Calculated properties

Ta15C13 (Immm)
functional: GGA-PBEsol
K_0: 319 GPa

CaHg2In (Fm-3m)
functional: r²SCAN+rVV10
K_0: 50 GPa

Lu8Ge3RuO20 (P1)
functional: r2SCAN meta-GGA
K_0: 111 GPa

Ag2BiCuAl4O12 (Pmmm)
functional: r2SCAN meta-GGA
K_0: 219 GPa

RbHf2Ti3C4O2 (P-3m1)
functional: r2SCAN meta-GGA
K_0: 188 GPa

Ag3Po2 (P21/m)
functional: r2SCAN meta-GGA
K_0: 31 GPa

Mn5Ge2 (Ibam)
functional: r2SCAN meta-GGA
K_0: 30 GPa

Bi4Cu4O4S5 (P2/m)
functional: r²SCAN+rVV10
K_0: 78 GPa

trigonal YOF
functional: r2SCAN meta-GGA
K_0: 146 GPa

Ni4Ga3Si (R3)
functional: r2SCAN meta-GGA
K_0: 174 GPa

Hf7N8 (Fm-3m)
functional: r2SCAN meta-GGA
K_0: 251 GPa

CaLaAg3 (Cmcm)
functional: r2SCAN meta-GGA
K_0: 49 GPa

Os2ZnGa2 (I4/mmm)
functional: r2SCAN meta-GGA
K_0: 205 GPa

Pt2In2Al (P-3m1)
functional: r2SCAN meta-GGA
K_0: 142 GPa

RhPt (R-3m)
functional: r2SCAN meta-GGA
K_0: 278 GPa

As4S6 (Fd-3m)
functional: r²SCAN+rVV10
K_0: 6 GPa
experimental value: As4S6 (amorphous): bulk modulus = 13 GPa